Simulation summary

r2SCAN+rVV10 gives the band of the C-H stretch of CH3 bonded to N (one mode per cell) at the reacting site after the step Hf-O-H* + SiH(NMe2)3 → Hf-O-SiH(NMe2)2* + HNMe2 (earlier: HfCl4 binds at O-H and loses Cl as HCl, then H2O replaces the grafted group's Cl with OH, releasing HCl (three times)) on Q³ α-cristobalite SiO₂(101) surface (4.9 SiOH nm⁻²) (1.6 nm² cell) (remark: such values missed their lab check in r2SCAN+rVV10; the product may have lower forms) a harmonic vibrational frequency of 3041 cm^-1, an anharmonic vibrational frequency in the Morse approximation of 2915 cm^-1 and a harmonic wavenumber ν̃ of the deuterated analogue (D instead of H) of 2249 cm^-1.